Simulation summary

BiTeF (space group P63mc) by PET-MAD-S 1.6 (machine-learned potential) => atomic volume 28.0 Å³ per atom